When Ag3SrO4 (Pm-3n) is calculated with DFT (r2SCAN), the ΔEf is -0.98 eV atom⁻¹. When AuAgPdBa (R3m) is calculated with DFT (r2SCAN), the Im ε_inter at ħω = 0.5 eV is 61, the Im ε_inter at ħω = 0.75 eV is 18, the Im ε_inter at ħω = 1 eV is 9.9, the Im ε_inter at ħω = 1.25 eV is 7.8, the Im ε_inter at ħω = 1.5 eV is 7.7 and the Im ε_inter at ħω = 2 eV is 7.2. When Co5V (Cmmm) is calculated with DFT (r2SCAN), the hyperbolic bandwidth is 0.00 eV and the mean imaginary part of the interband dielectric function from 800 to 2500 nm is 48. When AgRu2La6 (C2/m) is calculated with DFT (r2SCAN), the ΔEf is -0.28 eV atom⁻¹. We ran DFT (r2SCAN) on KSrPtO3 (C2/m) and found that its average partial charge on potassium by Bader partitioning is 0.83 e, its average partial charge on strontium by Bader partitioning is 1.59 e, its average partial charge on platinum by Bader partitioning is 1.04 e and its average partial charge on oxygen by Bader partitioning is -1.15 e. We ran r²SCAN shifted to the HSE06 gap on KCuF3 (P4/mbm) and found that its index of refraction at 589 nm for light polarized perpendicular to the c-axis is 1.71 and its refractive index along the c axis at 589 nm is 1.66. We ran DFT (r2SCAN) on CdThAsN (R-3m) and found that its ΔEf is -1.23 eV atom⁻¹. When Fe5Li6O12 (C2) is calculated with r²SCAN+U, the number of electrons in occupied 3d states per Fe atom is 5.6, the Fe 3d-band center vs. VBM (occupied states) is -5.90 eV, the number of electrons in occupied 2p states per O atom is 5.1 and the O 2p-band center vs. VBM (occupied states) is -2.90 eV.